Crystal & Space group & Method & Mass density [g cm⁻³] & Formation energy ΔEcp relative to the most competing phases [meV/atom] & Cohesive energy per atom [eV per atom] \\
\hline
orthorhombic CdBe2Se3 & Fdd2, no. 43 & r²SCAN & 4.96 & 51 & 3.54 \\